DFT results

a (010)-oriented Zn₆Cu₅Pd surface [Cmmm, #65] (17.2 Å thick) was studied in SG4, where its DOS within ~0.2 eV of EF equals 0.319 states/eV per atom. SnPbCa₂O₆ [P2₁/c, #14] was studied in SevenNet-0+D3(BJ) (machine-learned potential), where its bulk modulus K equals 131 GPa. A Zr dopant on a Hf site (Zr_{Hf}) in SnHfSr₂O₆ [P2₁/c, #14] (1 out of 4) was studied in HSE (remark: doubtful: it includes the strain energy of another functional's geometry), where its substitutional energy equals 0.40 eV. a (110)-oriented Mo₂W₃Nb surface [Imma, #74] (8.1 Å thick) was studied in r2SCAN+SOC (remark: doubtful: it includes the strain energy of another functional's geometry), where its surface energy per unit area equals 3.62 J/m^2.